* Si(111) with one F bonded to every outermost Si atom, etch step (*Si)3SiF + CF2(g) → (*Si)2SiF-CF2-*Si (CF2 inserting into the Si-Si back bond), periodic surface cell, 1.15 nm² in area: rev-vdW-DF2//r2SCAN+rVV10 (remark: not checked against measurements) adsorption energy before reaction (negative if bound) -0.13 eV, E(product) − E(separated reactants) -0.99 eV
* α-quartz SiO2(0001) with a silanol number of 9.7 OH/nm² (all geminal), etch step (*O)2SiCl2 + HF(g) → (*O)SiCl2F + *OH (HF breaking the Si-O back bond), simulation box with 1.44 nm² in-plane area: HSE06-D3(BJ)//r2SCAN+rVV10 (remark: not checked against measurements) reactant adsorption energy (negative if bound) -0.44 eV, E(product) − E(separated reactants) 0.15 eV, reaction energy ΔE at the best site identified (product minus isolated reactants) -0.36 eV
* H/Ge(100)-(2×1) with H-Ge-Ge-H dimers, etch step (*Ge)GeF3 + HCl(g) → *GeH + GeClF3(g) (HCl breaking the last Ge-Ge back bond; once the site has reacted with 2 HF), simulation box with 1.28 nm² in-plane area: HSE06-D3(BJ)//r2SCAN+rVV10 with a ωB97M-V cluster correction (remark: not checked against measurements) reactant adsorption energy (negative if bound) -0.27 eV
* stepped H-terminated 4H-SiC(0001) surface with bilayer-high steps, reaction Al(CH3)3(g) + H* → Al(CH3)2* + CH4(g) (exchange with a surface group; the two bonds swap partners) at a surface C atom at a step's edge, slab model with a 2.62 nm² lateral cell: r2SCAN+rVV10 (remark: not checked against measurements) adsorption energy before reaction (negative if bound) -0.49 eV, E(separated products) − E(separated reactants) -0.64 eV, E_rxn with the gaseous product still adsorbed, relative to the separated reactants -0.75 eV, E_des (product) 0.11 eV
* In2O3 (bixbyite), (111) surface, no adsorbates, ligand transfer O* + SOCl2 → O-SOCl* + Cl*, which hands Cl to a top In atom (originally bonded to 5 O), periodic surface cell, 1.78 nm² in area: RPBE//r2SCAN+rVV10 (remark: not checked against measurements) adsorption energy before reaction (negative if bound) -0.07 eV
* m-HfO2(001), clean surface, etch step CH2F2(g) → CH2F (on 1 Hf and 1 O) + F (on 2 Hf) (CH2F2 breaking its C-F bond), periodic surface cell, 1.06 nm² in area: RPBE//r2SCAN+rVV10 (remark: not checked against measurements; the surface is metastable, as it has a lower form) adsorption energy before reaction (negative if bound) 0.01 eV, E(product) − E(separated reactants) -2.17 eV
* 2×1-reconstructed Si0.5Ge0.5(100) surface, one Cl per dimer atom, etch step (*Ge)(*GeCl)(*Si)SiCl + HCl(g) → (*Ge)(*Si)SiCl2 + *GeHCl (HCl breaking the Si-Ge dimer bond), periodic surface cell, 1.22 nm² in area: HSE06-D3(BJ)//r2SCAN+rVV10 (remark: not checked against measurements; one random arrangement of the alloy) adsorption energy before reaction (negative if bound) -0.18 eV, E(product) − E(separated reactants) -0.13 eV
* β-phase Si3N4(0001) with surface group densities of 6.0 nm⁻² (NH2) and 6.0 nm⁻² (NH), reaction N-H* + SiH2I2 → N-SiH2I* + HI (first ligand exchange), slab model with a 1.50 nm² lateral cell: rev-vdW-DF2//r2SCAN+rVV10 (remark: not checked against measurements) adsorption energy before reaction (negative if bound) -0.53 eV, E(separated products) − E(separated reactants) -0.15 eV, E_rxn with the gaseous product still adsorbed, relative to the separated reactants -0.84 eV, E_des (product) 0.69 eV